First-principles data

| Crystal | Space group | experiment | Method | Result |
|---|---|---|---|---|
| trigonal Nb3TiHf2N6 | P3m1 | - | MACE-MPA-0 (machine-learned potential) | volume 11.0 Å³/atom |
| Nb | Im-3m | bulk modulus 169 GPa (298 K, isothermal, ultrasonic) | DFT-PBEsol | bulk modulus 184 GPa |